DFT results

| Formula | Space group | Case | Method | Remark | Result | measured |
|---|---|---|---|---|---|---|
| SnGe3Si2N8 | Pm | neutral N vacancy (site 4 of 8), 28-atom cell | r²SCAN+D3(BJ)-ATM | doubtful | net spin moment of the cell 0.500 μB; largest spin moment on one atom 0.032 μB | - |
| MoW | Pmmm | - | PBEsol | - | volume 15.5 Å³/atom | - |
| face-centered cubic gold | - | (111) slab, film 11.8 angstroms in thickness | r²SCAN | - | work function 5.15 eV | work function 5.31 eV (fcc, (111) face) |
| MgO | Fm-3m | (001) surface, 12.6 Å film | PBEsol | - | electron affinity 1.58 eV | MgO (Fm-3m): electron affinity 1 eV |
| Mo2SeTe3 | P3m1 | neutral Se-on-Mo antisite defect (next to 3 Se and 3 Te), 24-atom cell, chemical potentials of the pure elements | PBE+D2 | doubtful: it includes the strain energy of another functional's geometry | defect formation energy 3.98 eV | - |
| zincblende SiGe | - | P atom occupying a Si lattice site, on 1 of 16 sublattice sites | r²SCAN | doubtful: it includes the strain energy of another functional's geometry | substitution energy 0.70 eV | - |
| MoWSe3Te | Pmn21 | two-dimensional crystal, thickness of 2 layers | HSE06@PBE | - | theoretical smallest direct gap 1.437 eV | - |
| AuAlNb6 | Pm-3 | - | PBEsol | - | energy of formation -0.16 eV/atom | - |
| NiPtSi2 | Pmn21 | (100) slab, film 10.5 angstroms in thickness | PBEsol | - | density of states within about 0.2 eV of the Fermi level 0.347 states/eV per atom | - |
| Mo4SSeTe6 | P3m1 | - | LDA | - | theoretical gap between filled and empty levels 0.077 eV | - |
| 2H-silicon carbide | - | (10-10) slab, slab thickness 13.3 Å, H-passivated | PBEsol | - | electron affinity 2.45 eV | - |
| GeSiO4 | I-4 | neutral Ge-site vacancy, supercell of 30 atoms | HSE03 | - | theoretical widest gap near the Fermi level 5.094 eV; theoretical gap between filled and empty levels 5.094 eV | - |